MoVFeO7 (P-1, triclinic), (100) slab, top layer O, then O and Fe / r2SCAN+U / moment within spheres of topmost atoms (Fe): 3.77 μB
SnGa2Co2 (P-3m1, trigonal), (0001) slab, top layer Ga, then Co / DFT-r2SCAN / moment within spheres of topmost atoms (Co): 0.87 μB
manganese phosphorus trisulfide (C2/m, monoclinic), (11-2) slab, top layer S (out of PS), then S, Mn, P (out of PS) and S / r2SCAN+rVV10 / moment within spheres of topmost atoms (Mn): 4.23 μB
LiMo3O16P3 (P-1, triclinic), (010) slab, top layer 2 O (out of 3 O), then O, O (out of 3 O) and 2 P / r2SCAN+U / moment within spheres of topmost atoms (Mo): 0.01 μB
C15 Fe2Lu (Fd-3m, cubic), (111) slab, top layer a half-occupied layer of Fe, then Lu / DFT-r2SCAN / moment within spheres of topmost atoms (Fe): 2.70 μB / moment within spheres of topmost atoms (Lu): 0.28 μB
YTiSi (P4/nmm), (001) surface, ending in Y over Si / DFT-r2SCAN / moment within spheres of topmost atoms (Ti): 0.65 μB
Th2S3-type titanium sesquioxide (Pnma, orthorhombic), (001) slab, top layer TiO, then O / r2SCAN+U / moment within spheres of topmost atoms (Ti): 0.51 μB
C8H24F6N7NiP (P-1, triclinic), (010) slab, top layer 2 H, then H and C3H / r2SCAN+rVV10 / moment within spheres of topmost atoms (Ni): 1.59 μB
IrFeBiO6 (P-31c, trigonal), (0001) slab, top layer a half-occupied layer of Fe, then 3 O / DFT-r2SCAN / moment within spheres of topmost atoms (Fe): 3.66 μB / moment within spheres of topmost atoms (Ir): 0.51 μB
B19 TiPt (Pmma), (100) surface, ending in TiPt over TiPt / DFT-r2SCAN / moment within spheres of topmost atoms (Ti): 0.66 μB
V3S4 (P63/m), (0001) surface, ending in V3S4 over V3S4 / DFT-r2SCAN / moment within spheres of topmost atoms (V): 1.49 μB
Np2Co2In (P4/mbm), (110) surface, ending in half a plane of In over Np / DFT-r2SCAN / moment within spheres of topmost atoms (Np): 3.78 μB / moment within spheres of topmost atoms (Co): 1.29 μB
paramontroseite vanadium dioxide, (100) slab, top layer O, then V / DFT-r2SCAN / moment within spheres of topmost atoms (V): 0.64 μB
sodium iron carbonophosphate (P21/m, monoclinic), (010) slab, top layer a half-occupied layer of Na, then O / r2SCAN+U / moment within spheres of topmost atoms (Fe): 3.37 μB
IrBa2O5 (Pnma, orthorhombic), (100) slab, top layer Ba (out of BaIr), then 2 O, O, Ir (out of BaIr) and BaO / DFT-r2SCAN / moment within spheres of topmost atoms (Ir): 0.94 μB
α-nickel molybdate (C2/m, monoclinic), (110) slab, top layer a half-occupied layer of O, then Mo / r2SCAN+U / moment within spheres of topmost atoms (Ni): 1.66 μB